Computed values

tetragonal ZrAl3 in I4/mmm, D0₂₃ type, shear strain on (001) along [010], other five stress components kept at zero
functional: r2SCAN
bond distance r_Zr–Al (bond with the largest elongation, shear strain 0%): 3.017 Å
bond distance r_Zr–Al (bond with the largest elongation, shear strain 1.4%): 3.041 Å
bond distance r_Zr–Al (bond with the largest elongation, shear strain 3.5%): 3.080 Å
bond distance r_Zr–Al (bond with the largest elongation, shear strain 7%): 3.150 Å
bond distance r_Zr–Al (bond with the largest elongation, shear strain 10.5%): 3.229 Å
bond distance r_Zr–Al (bond with the largest elongation, shear strain 14%): 3.323 Å